First-principles data

ZrSn2O6 (space group #58)
functional: DFT-r2SCAN
formation energy: -2.47 eV per atom

Ti3WN4 (space group #221)
functional: DFT-r2SCAN
shear modulus: 172 GPa
Young's modulus: 438 GPa

Al2CTe (space group #33)
functional: DFT-HSE06
calculated band gap: 2.24 eV

Tl5V3O12 (space group #15)
functional: r²SCAN+U
shear modulus: 23 GPa
Young's modulus: 60 GPa

WSb2O6 (space group #7)
functional: r²SCAN with the gap of HSE06, with independent particles
film's extinction coefficient k at 633 nm: 0.00
film's refractive index n at 633 nm: 2.34

Na2TlCl5 (space group #63)
functional: HSEsol
formation energy: -1.35 eV per atom

WBO3 (space group #167)
functional: r²SCAN+U
formation energy: -2.18 eV per atom

Ca3Lu2Ta2Mo3O20 (space group #13)
functional: DFT-HSE06
net magnetic moment: 0.00 μB per atom

CaMgN (space group #12)
functional: DFT-r2SCAN
density: 2.15 g/cm³
energy above competing phases: 69 meV/atom
cohesive energy: 3.65 eV/atom
states at Fermi level: 0.23 per eV per atom

BePO2N (space group Cc), (010) surface
functional: DFT-r2SCAN
ionization potential: 7.32 eV

CuAu-I-type MnPd
functional: DFT-r2SCAN
formation energy: -0.55 eV per atom

Hf3C (space group Immm), (010) surface
functional: r²SCAN+rVV10
surface energy: 2.09 J/m²

Zr2N (space group #136)
functional: DFT-PBEsol
net magnetic moment: 0.00 μB per atom

Ni3GaTe2 (space group #194)
functional: DFT-r2SCAN
density: 7.41 g/cm³
energy above competing phases: -8 meV/atom
cohesive energy: 3.86 eV/atom
states at Fermi level: 0.61 per eV per atom

chalcopyrite CdSiAs2, wavelength: 850, thickness: 800, diameter: 10, bias: 2.8, gap: HSE06, bands: hse06
functional: a photodiode's simulation (drift-diffusion, with HSE06's gap and carriers and r²SCAN+rVV10's spectrum)
remark: for evenly absorbed light, since the calculation absorbs none
photodiode bandwidth: 57.68 GHz
saturation current density: 22878.2 A/cm²

ordered Mg0.875Cd0.125O (space group #166), temperature: 300
functional: DFT-r2SCAN
lattice thermal conductivity along c at 300 K by the Boltzmann equation in r2SCAN: 8.59 W/(m K)